First-principles data

According to rev-vdW-DF2, RhCl(PF₃)₂ adsorption on Si-terminated MnP-type RhSi(011), axes ordered b < a < c has a shortest Rh–Si bond length between adsorbate and surface of 2.27 Å, a minimum Rh-Rh bond length between adsorbate and surface of 2.80 Å, a shortest Cl–Si bond length between adsorbate and surface of 2.20 Å, an internal Rh-Cl bond length of the adsorbate of 2.64 Å, a longest Rh-P bond length in the adsorbate of 2.21 Å and an internal F-P bond length of the adsorbate of 1.58 Å.